Compound & Symmetry & Case & Theory & Result \\
\hline
(100)-oriented K2O4OsRb surface & I-4m2 & d_slab = 12.7 Å & MACE-MPA-0+D3(BJ) (machine-learned potential) & surface energy 0.73 J/m² \\
InLi3Nb4Ru8 & Pm-3m & - & r2SCAN & density 9.350 g/cm³; mean distance to the nearest neighbour 2.640 Å; lattice constant a 6.159 Å; mean distance from Li to its 8 nearest neighbours 2.650 Å; mean distance from In to its 8 nearest neighbours 2.721 Å \\
InSc3O6 & Cm & - & PBEsol & formation energy -3.08 eV per atom \\
InGa2P2Sb & Imm2 & - & r2SCAN & volume 24.7 Å³ per atom \\